Calculated properties

Calculations on the (10-14) surface of TlGdTe2 (R-3m, rhombohedral) (top layer Te, then TlGd, from the bulk band edges) with r²SCAN+rVV10 yield an ionisation energy of 4.07 eV.
Calculations on the (10-2) surface of CuNb3O8 (P21/c, monoclinic) (top layer O, then CuO, from the bulk band edges) with DFT-HSE06 yield an ionisation energy of 7.11 eV.
Calculations on the (01-1) surface of Hf2MoO6 (P-1, triclinic) (top layer O, then O and Hf2MoO2, from the bulk band edges) with DFT-HSE06 yield an ionisation energy of 6.38 eV.
Calculations on the (10-13) surface of ZnSbAsO6 (P-31c, trigonal) (top layer half a plane of O, then SbO2, Zn, SbO2, 2 O and O, from the bulk band edges) with DFT-r2SCAN yield an ionisation energy of 8.10 eV.
Calculations on the (111) surface of double perovskite Ba2NiMoO6 (top layer half a plane of Ni, then BaO3, from the bulk band edges) with r²SCAN+U yield an ionisation energy of 4.91 eV.
With DFT-r2SCAN, we obtain for the (001) surface of ordered In0.25Al0.75N (Cm, monoclinic) (top layer In, then N, from the bulk band edges) an ionisation energy of 4.68 eV.
Calculations on the (10-11) surface of Sr6CaSn(BO3)6 (R-3, rhombohedral) (top layer Sr, then 2 O, from the bulk band edges) with DFT-r2SCAN yield an ionisation energy of 4.93 eV.
With DFT-r2SCAN, we obtain for the (100) surface of spinel ZnCr2S4 (Fd-3m) (ending in half a plane of Zn over 2 S, from the bulk band edges) an ionisation energy of 6.20 eV.
With DFT-HSE06, we obtain for the (001) surface of ordered Mg0.4Cd0.2Zn0.4Te (I-4m2, tetragonal) (top layer half a plane of Zn, then Te and Mg, from the bulk band edges) an ionisation energy of 5.78 eV.
Calculations on the (11-1) surface of Zn3Mn3O8 (C2/m, monoclinic) (top layer half a plane of Zn, then Mn2O4, from the bulk band edges) with DFT-HSE06 yield an ionisation energy of 5.52 eV.
Calculations on the (010) surface of Li2Nb4O11 (C2/m, monoclinic) (top layer Li2Nb4O11, then Li2Nb4O11, from the bulk band edges) with DFT-HSE06 yield an ionisation energy of 7.95 eV.
With DFT-HSE06, we obtain for the (110) surface of Na3SbO3 (I-43m, cubic) (top layer Na, then O and Sb, from the bulk band edges) an ionisation energy of 4.85 eV.
Calculations on the (001) surface of Na2O2·8H2O (C2/c, monoclinic) (top layer OH2 (out of O2H3), then H, from the bulk band edges) with r²SCAN+rVV10 yield an ionisation energy of 5.15 eV.
With r²SCAN+rVV10, we obtain for the (110) surface of CdIn2SiAs4 (I-42m, tetragonal) (top layer As, then 2 In, from the bulk band edges) an ionisation energy of 5.15 eV.
With DFT-HSE06, we obtain for the (0001) surface of Li2CeP2 (P-3m1, trigonal) (top layer Li, then P, from the bulk band edges) an ionisation energy of 3.95 eV.
With DFT-r2SCAN, we obtain for the (101) surface of HfTi2Pt4Sb4 (I-42m, tetragonal) (top layer Sb, then Pt, from the bulk band edges) an ionisation energy of 5.04 eV.